DD-RSH-CAM run on rhombohedral germanium monotelluride, antimony-for-tellurium substitution (remark: this method missed its lab check) finished: most positive thermodynamically stable charge state = 0.00 e, minimum stable charge state = -1 e
HSE run on Hf₀.₅Zr₀.₅O₂ in the tetragonal P42/nmc phase with 6.25% carbon substitution on the cation sublattice, 0 GPa, Hf₁₅Zr₁₅C₂O₆₄ quasirandom supercell, single configuration (remark: not checked against measurements; the tetragonal cell is distorted, and is tetragonal only on average) finished: calculated bandgap (counting any defect levels) = 5.69 eV
HSE run on Cl substituting for O in a TaN(001)/monoclinic HfO₂(001)/TaN(001) stack, 2.2 Å from the outermost atomic plane of the electrode at interface 1, coordinated by 2 Hf and 1 Ta, 7.5×10¹³ cm⁻² (remark: one site in one model; only its sign was checked against measurements) finished: Δφbn (positive if EWF rises) = -0.31 eV
transition-state theory on optB88-vdW//r2SCAN+rVV10 run on clean (001) surface of C54-type TiSi₂, tricarbonyl(trimethylenemethane)ruthenium adsorbed on a full inhibitor layer of 3-hexyne (bound by hexyne → C6H9* + H*; 2.6 per nm²), less one molecule per cell,, 1.57 nm² supercell (remark: not checked against measurements; the slab has a lower form; with estimated vibrations) finished: Arrhenius activation energy of molecular desorption at 250 °C = 1.08 eV, log10 of the rate coefficient for molecular desorption in s⁻¹ at 150 °C = 6.4, log10 of the rate coefficient for molecular desorption in s⁻¹ at 250 °C = 8.8, log10 of the rate coefficient for molecular desorption in s⁻¹ at 350 °C = 10.5
ωB97X-D3(BJ) run on gaseous NtBu, name: tert-butylnitrene finished: E_ZPE = 3.357 eV
CCSD(T)//ωB97X-D3(BJ) run on electron-impact ion-pair formation from gas-phase CF₃CH₂CHF₂ giving CHF₂CH₂CF₂⁺ and F⁻, parent molecule: 1,1,1,3,3-pentafluoropropane (remark: not checked against measurements) finished: thermochemical onset at 0 K = 10.08 eV
r2SCAN+rVV10 run on a free-standing (112) film of 8 cation layers cut from tetragonal (P42/nmc) Hf0.5Zr0.5O2, indexed on a 3.6 × 3.6 × 5.2 Å cell, Hf and Zr in alternate planes, with 3 HF taken up on each face per 37 Å² cell (remark: not checked against measurements; it may have no barrier to the lower form; sensitive to the arrangement of H; only metastable) finished: magnitude of the vacuum-level offset between the two faces = 0.01 eV
DD-RSH-CAM run on tetragonal zirconium oxide (P4₂/nmc), silver-for-zirconium substitution finished: ZPL position for electron capture by a center of charge -2 = 3.92 eV, relaxation energy E_rel (electron capture, initial charge -2) = 1.45 eV, mean phonon energy Eph for capture of an electron by the -2 charge state = 57 meV, lower bound on the HR factor for electron capture at charge -2 = 25.6, classical energy barrier to non-radiative electron capture by the defect in charge state -2 = 1.05 eV, emission peak energy for radiative electron capture in charge state -2 = 2.47 eV
optB88-vdW//rev-vdW-DF2 run on reaction Rh(C2H4)2(acac)(g) + 18 O3(g) → Rh(s) + 9 CO2(g) + 11/2 H2(g) + 18 O2(g) + 2 H2O(g), acac: acetylacetonate (remark: this method missed its lab check, putting depositions too far uphill) finished: reaction energy without zero-point or thermal corrections = -60.47 eV, ΔrG at 200 °C, pi = 1 bar for every gas = -71.19 eV, ΔrG at 300 °C, pi = 1 bar for every gas = -73.28 eV, ΔrG at 400 °C, pi = 1 bar for every gas = -75.34 eV
RPBE//r2SCAN+rVV10 run on hydroxylated wz-ZnO(0001) with 5.6 bridging OH per nm², reaction O-H* + O-ZnEt* → (O)2Zn* + C2H6 (later ligand exchange; following O-H* + ZnEt2 → O-ZnEt* + C2H6; the grafted Zn is bonded to one O and one OH of the surface), 1.08 nm² surface cell (remark: r2SCAN+rVV10 missed its lab check on barriers; may be largely strain; the polar slab has an unscreened field) finished: activation energy = 1.38 eV, reverse reaction barrier relative to the adsorbed product state = 0.81 eV
PBEsol + non-self-consistent spin-orbit coupling on rescaled r2SCAN geometries run on Nb (Im-3m), free-standing 0.5 nm thick (100) film, 3 atomic layers finished: density of states at the Fermi level = 0.955 states/(eV atom)
scalar-relativistic PBE0 run on single gas-phase pair of neutral I and Xe atoms, lowest-energy electronic solution found, vs. two non-interacting atoms (remark: not checked against measurements) finished: interatomic potential at 1.4 Å = 82.72 eV, interatomic potential at 1.5 Å = 59.27 eV, interatomic potential at 1.6 Å = 42.54 eV, interatomic potential at 1.8 Å = 22.38 eV, interatomic potential at 2 Å = 11.64 eV, interatomic potential at 2.2 Å = 5.892 eV
LC-ωPBE-D3(BJ)/SMD//B3LYP-D4 run on Si-Si bond cleavage in SiH₂(OH)-SiH₂OH (a cluster model of silicon) by HF₂⁻ in aqueous solution, 3 additional explicit H₂O, etchant at 1 mol L⁻¹, associative reaction path (remark: this method missed its lab check) finished: Gibbs free energy barrier at 25 °C (largest rise from the reactants or any preceding minimum) = 88.2 kJ mol⁻¹, common logarithm of the transition-state theory (TST) rate per bond per second in 1 molar etchant at 25 °C = -2.7
r2SCAN + T-matrix and Boltzmann transport run on 4H-silicon carbide, phosphorus interstitial defect, 4H, q = +1, n_def = 1×10²⁰ cm⁻³, without phonon-carrier scattering, isotropic average (remark: this method missed its lab check on dopants that give free carriers; the defect's scattering is probably a little low) finished: lattice thermal conductivity (LTC) at T = 200 K = 258 W/mK, lattice thermal conductivity (LTC) at T = 400 K = 117 W/mK, lattice thermal conductivity (LTC) at T = 600 K = 81.8 W/mK
r2SCAN-D4//PBE0-D3(BJ) run on gas-phase reaction GaCl2(hfac) → GaCl2 + hfac, hfac: hexafluoroacetylacetonato (remark: not checked against measurements) finished: ΔH_diss(298 K) of the bond = 418.9 kJ mol⁻¹
r2SCAN on r2SCAN+rVV10 geometries run on clean Ru(0001), F atom (bonded to W; F-W 1.88 Å) of intact adsorbed WF6, adsorption density 0.99 nm⁻² finished: ground-state Bader charge of F = -0.58 e, q_Bader(F) with the core hole (hole charge included) = 0.03 e, number of electrons gained by the adsorbate on core-hole formation from Bader analysis, which overestimates the charge transfer = 0.84
RPBE run on 4-atom Ta cluster on the Co(0001) surface, lowest in energy among the heaped or upright isomers finished: minimum Ta–Ta distance within the cluster = 2.58 Å, distance to the nearest surface Co atom = 2.42 Å, sum of the Bader charges of the cluster atoms = 1.64 e, net spin magnetization of the cluster by Hirshfeld partitioning = 0.1 μ_B, adhesion energy relative to the free cluster frozen in its supported geometry (positive = bound) = 10.03 eV
r2SCAN + a Boltzmann size-effect model run on hexagonal Ru₂B₃ (P6₃/mmc), single-crystalline, (112̄0) top surface, in-plane current with I ⟂ [11̄00], specularity parameter p = 0 at all surfaces (remark: not checked against measurements; its bulk resistivity comes from a calculation that missed its lab check) finished: resistivity at 295 K for a film thickness of 5 nm = 15.7 μΩ cm, resistivity at 295 K for a film thickness of 10 nm = 12.2 μΩ cm, resistivity at 295 K for a film thickness of 20 nm = 10.2 μΩ cm
transition-state theory on ωB97M(2)//PBE0-D3(BJ) run on the gas-phase reaction Rh(allyl)3 + NH3 → Rh(allyl)2(NH2) + propene (remark: not checked against measurements; the barrier from the reactants' complex may be much higher) finished: log10 of the rate per molecule in s⁻¹ at a co-reactant partial pressure of 100 Pa and 200 °C = -14.8, log10 of the rate per molecule in s⁻¹ at a co-reactant partial pressure of 100 Pa and 300 °C = -11.8, log10 of the rate per molecule in s⁻¹ at a co-reactant partial pressure of 100 Pa and 400 °C = -9.6
DFT-LDA run on charge-compensated Er-doped tetragonal Hf₀.₅Zr₀.₅O₂ (P42/nmc) with Er on 6.25% of cation sites and vacancies on 1.56% of O sites, in-plane lattice fixed to the polar phase's (111) plane at +2% biaxial strain, most stable orientation of this phase, one Hf₁₅Zr₁₅Er₂O₆₃ special quasirandom structure (remark: not checked against measurements; the tetragonal cell is distorted, and is tetragonal only on average) finished: pseudocubic short-axis length = 5.062 Å, median of the three pseudocubic lattice parameters = 5.079 Å, length of the longest pseudocubic cell edge = 5.158 Å
DD-PBE0 run on O-site vacancy in amorphous quaternary In–Ga–Zn–O, In:Ga:Zn = 3:1:1, site mean (remark: a learned potential made the glass; may be too deep; leaves out levels buried in the valence band, so may be too shallow; some of its traps are shallow in r2SCAN, and may ionise in a larger cell) finished: occupied Kohn–Sham defect level relative to the CBM, q = 0 = -1.69 eV
LAK on r2SCAN geometries run on heavily doped InGaZnO₄ (R3m) in which 3.1×10²¹ titanium atoms per cm³ replace 25% of the zinc atoms, crystalline, separate Ga and Zn layers, periodic dopants (q = 0), undoped r2SCAN cell, w/o SOC (remark: not checked against measurements; dopant states pin the Fermi level, so the carrier count is an estimate; the valence band edge is ill-defined) finished: mean energy of the lowest majority-spin Ti d level in the conduction band (above the valence band edge) = 3.77 eV, bottom of the lowest majority-spin Ti d level in the conduction band (above the valence band edge) = 3.60 eV, top of the lowest majority-spin Ti d level in the conduction band (above the valence band edge) = 3.93 eV, occupancy of the lowest majority-spin Ti d level in the conduction band = 55 %, share on Ti of the lowest majority-spin Ti d level in the conduction band = 83 %
r2SCAN ΔSCF run on monoclinic HfO₂(001) film with Ti₃AlC(001) top and bottom electrodes, Hf atom (bonded to 6 O at 1.98 to 2.38 Å; 3.1 Å into the monoclinic HfO2(001) from the electrode's outer plane) in a stack (remark: atoms' shifts narrowly missed their lab check; one small model of the interface; the stack's own moments are left out; a final state screened by an electron from the metal, up to 1 eV under the poorly screened one; the oxide's binding energies are probably too high) finished: Hf 4f chemical shift with respect to HfF₄ vapour (solid's binding energy from the Fermi level, vapour's from the vacuum level) = -8.39 eV
r2SCAN-D4/SMD//B3LYP-D4 run on the aqueous cleavage of the Si-N bond of Si(NH2)2(OH)-N(SiH3)2 (a cluster model of silicon nitride) by H3PO4, 3 further explicit waters, etchant at 1 mol/L, associative path (remark: this method missed its lab check) finished: free energy of the pre-reaction complex with respect to the isolated reactants at 25 °C = -10.9 kJ mol⁻¹, G_rel of the 1st TS (forming Si–O bond, 25 °C, zero at separated reactants) = -3.3 kJ mol⁻¹, free energy of intermediate 1 (adduct) at 25 °C with respect to the separated reactants = -30.4 kJ mol⁻¹, G_rel of the 2nd TS (H transfer, 25 °C, reference: reactants at infinite separation) = -3.8 kJ mol⁻¹, relative free energy at 25 °C of the adduct formed as the second intermediate, with the sum of the isolated reactants set to zero = -19.2 kJ mol⁻¹, Gibbs free energy of TS3 (Si-N bond cleavage) relative to the separated reactants at 25 °C = -14.8 kJ mol⁻¹
ωB97M-V//ωB97X-D3(BJ) run on gas-phase dissociation In(C5Me5)Me2⁻ (rearranged) → In(C5Me5)Me + CH3⁻ (remark: not checked against measurements) finished: dissociation energy at 0 K = 2.92 eV
r²SCAN run on oxygen vacancy with incorporated nitrogen near the interface between amorphous Al₂O₃ and the amorphous InGaZnO₄ beneath it, 0.4 Å from interface 2 on the amorphous Al₂O₃ side (remark: one site in one model; a metastable level in HSE06; includes a wider rearrangement of the stack; an unsure charge correction; the same calculation in HSE06 missed its lab check) finished: E(+4/+3) − EV, with EV of amorphous InGaZnO₄ = 1.11 eV
transition-state theory on ωB97M-V//r2SCAN+rVV10 run on amorphous HfO₂ surface bearing 6.7 OH groups per nm², reaction O-H* + HfCp(NMe2)3 → O-Hf(C5H5)(NMe2)2* + HNMe2 (HfCp(NMe2)3 = (cyclopentadienyl)tris(dimethylamido)hafnium) at a full inhibitor layer of ethanethiol (bound by EtSH + OH* → C2H5S* + H2O; 3.3 per nm²), 10 Pa gas pressure, 1.19 nm² cell (remark: not checked against measurements; a surface atom is drawn up, over an unknown barrier; an unconfirmed saddle; one patch of a glass that a learned potential made; with estimated vibrations) finished: common logarithm of the net per-site reaction rate in s⁻¹ at 150 °C, competition from other reactions ignored = -1.9, common logarithm of the net per-site reaction rate in s⁻¹ at 250 °C, competition from other reactions ignored = -2.4, common logarithm of the net per-site reaction rate in s⁻¹ at 350 °C, competition from other reactions ignored = -2.7
r2SCAN+rVV10 run on AlCl₃* on rutile SnO₂(110) fluorinated with 4.7 on-top and 4.7 bridging F per nm², molecularly adsorbed at 0.78 per nm² (remark: the gap nearly closes, so it's sensitive to the cell and method; at best metastable, as a reacted form is lower in r2SCAN+rVV10) finished: shortest bond from adsorbate Al to surface F = 1.84 Å, largest change in aluminum-chlorine bond length on adsorption = 0.052 Å
optB88-vdW//rev-vdW-DF2 run on CH2CHCHCHCHCH adsorbed on Cu(111) (remark: the same calculation in rev-vdW-DF2 missed its lab check) finished: energy of formation from CH₄(g) and H₂(g) = 6.89 eV
RPBE//rev-vdW-DF2 run on the reaction Al(CH3)2Cl* + TiCl4* → Al(CH3)2Cl2* + TiCl3* on Al-terminated γ-TiAl(110) (remark: this method puts whole depositions too far uphill; may include the slab's own magnetism) finished: reaction energy with each species adsorbed separately = 0.11 eV
r2SCAN+rVV10//rev-vdW-DF2 run on dissociation step *CH₂C → *CH₂ + *C on the (100) facet of CoSi terminated by both Co and Si (remark: the same calculation in rev-vdW-DF2 missed its lab check; the slab's lower magnetic state isn't used) finished: forward activation barrier from the adsorbed reactant = 1.91 eV
r2SCAN+rVV10 run on Cl-covered Si0.75Ge0.25(001)-2×1, strained to the lattice of Si (−1.0%), reaction SiH4(g) + Cl* → H* + SiH3Cl(g) (exchange with a surface group; the two bonds swap partners) at a surface Si atom, 2.36 nm² cell (remark: one random arrangement of the alloy) finished: zero-point correction to Ea from the adsorbed state = 0.01 eV, ΔE_ZPE of the TS with respect to the separated reactants = 0.04 eV, zero-point energy correction to the adsorption energy before reaction = 0.03 eV, difference in zero-point energy between the separated products and the separated reactants (products minus reactants) = 0.03 eV